Calculated properties

Compound	Symmetry	System	Method	Remark	Result
osmium	P6₃/mmc	free-standing 1.08 nm thick (0001) film, 5 atomic layers thick, top surface covered by an ordered hydrogen overlayer at 7.7 atoms nm⁻², T = 300 K, current ∥ [11̄00]	DFT (r2SCAN)	not checked against measurements	width-normalized ballistic conductance 20.0 G₀/nm; specific ballistic conductance G_b/A 1.43 ×10¹⁵ S/m²; ratio of ballistic conductance per cross-sectional area to that of the bulk 1.28; ratio of electrical conductivity to that of the bulk for a common constant relaxation time 0.908; ballistic conductance ratio G/G_clean (same crystallographic direction) 0.921
non-crystalline AlN	-	reaction Al-N + CH3OH → Al-OCH3 + H-N of one molecule with one Al-N bond, at one 1.83 Å Al–N bond chosen for a low-energy product, with the attacked Al bonded to 4 N and the leaving N bonded to 3 Al at 116° and 136° to the bond, in the product	r²SCAN+rVV10	a learned potential made the glass; other bonds change too; the molecule falls apart with no barrier	net Bader charge of the aluminum atom under attack 2.42 e; net Bader charge on the departing N -1.97 e; Bader charge on the O atom of the molecule -1.47 e; net atomic charge of the transferred H from Bader analysis 0.31 e